Computed values

crystal & system & method & remark & (+2/+1) charge transition level above the Si VBM [eV] \\
\hline
regular silicon-silicon bond with extra oxygen close to the interface between SiO$_{2}$ and Si(001) (model 3) & 1.6 Å from interface 1 on the Si side & TASK & one site in one model; a metastable level in HSE06; the defect moves or rebonds away from this site; the same calculation in HSE06 missed its lab check & 0.04 \\